First-principles data

layered hexagonal (held flat) AlN with Mg on 6.25% of the cation sites and Mo on 2.08% of the cation sites, stress-free, one quasi-random Al44Mg3MoN48 cell / HSE06 on r2SCAN+rVV10 geometries (remark: not checked against measurements) / highest filled level relative to the wurtzite phase's (aligned at the anions) 0.94 eV / lowest empty level relative to the wurtzite phase's (aligned at the anions) 0.04 eV
Zn+Ge co-substituted GaN in the zinc blende structure (cation site fractions: Zn 25%, Ge 25%), zero stress, one Ga24Zn12Ge12N48 special quasirandom structure (SQS) / HSE06 on r2SCAN+rVV10 geometries (remark: not checked against measurements) / highest filled level relative to the wurtzite phase's (aligned at the anions) -0.09 eV / lowest empty level relative to the wurtzite phase's (aligned at the anions) -0.07 eV
GaN in the flat-layer P6_3/mmc-type hexagonal structure (planarity imposed), with Mg on 6.25% and Mo on 2.08% of cation sites, zero stress, one Ga44Mg3MoN48 special quasirandom structure (SQS) / HSE06 on r2SCAN+rVV10 geometries (remark: not checked against measurements) / highest filled level relative to the wurtzite phase's (aligned at the anions) 0.40 eV / lowest empty level relative to the wurtzite phase's (aligned at the anions) 0.29 eV
AlN in the flat-layer P6_3/mmc-type hexagonal structure (planarity imposed), with Be on 8.33% and Zr on 8.33% of cation sites, zero stress, one Al40Be4Zr4N48 special quasirandom structure (SQS) / HSE06 on r2SCAN+rVV10 geometries (remark: not checked against measurements) / highest filled level relative to the wurtzite phase's (aligned at the anions) 1.11 eV / lowest empty level relative to the wurtzite phase's (aligned at the anions) 0.33 eV
Al0.67Sc0.33N in the flat-layer P6_3/mmc-type hexagonal structure (planarity imposed), with Ca on 8.33% and Ti on 8.33% of cation sites, zero stress, one Al24Sc16Ti4Ca4N48 special quasirandom structure (SQS) / HSE06 on r2SCAN+rVV10 geometries (remark: not checked against measurements) / highest filled level relative to the wurtzite phase's (aligned at the anions) 0.58 eV / lowest empty level relative to the wurtzite phase's (aligned at the anions) -0.37 eV